Formula; Symmetry; Theory; Shear modulus [GPa]; E-modulus [GPa]
Ru2Rh2BeSi2; Pnma, #62; r2SCAN; 113; 294
Hg6GeTe4S4; F-43m; r2SCAN+rVV10; 13; 35
Li3UN3; Pm-3m, #221; r2SCAN; 85; 213
Li4YZnP3; R3m; r2SCAN+rVV10; 56; 130
Ca2AgCuO4; Cmce; r2SCAN; 46; 120
BaCdSiO4; Ama2, #40; r2SCAN; 31; 81
mullite-type BiMn2O5; -; r2SCAN+U; 72; 185
CuCl2; Pnnm; r2SCAN; 11; 28
Al2(CN2)3; R-3c; r2SCAN; 58; 149
BaTa4O6; P4/mmm, #123; r2SCAN; 136; 338
HfAsTe; Immm, #71; r2SCAN; 64; 154
LiLuTi2O6; Pmc21, #26; r2SCAN; 83; 213
BaSn2Te3; P-3m1, #164; r2SCAN+rVV10; 24; 60
NaSbO3; Cmcm, #63; r2SCAN; 56; 141
Y14N9S5; R-3m; r2SCAN; 95; 230
Cr2O4F; P4/n, #85; r2SCAN; 61; 140
Li3NiIr5Zn; P1; r2SCAN; 77; 203
ZrNb2WO10; P1, #1; r2SCAN; 36; 98
Y2Cu2O5; Pmmn, #59; r2SCAN+U; 51; 134
Si2As; R-3m; r2SCAN+rVV10; 30; 72
PtTiO4; I41md, #109; r2SCAN+U; 89; 239
Sc3Ru3GeSi2; P-62m, #189; r2SCAN; 92; 232
Rb8In27Sb19; P-4, #81; r2SCAN+rVV10; 19; 48
Pd3Zn; P4/mmm, #123; LDA; 65; 176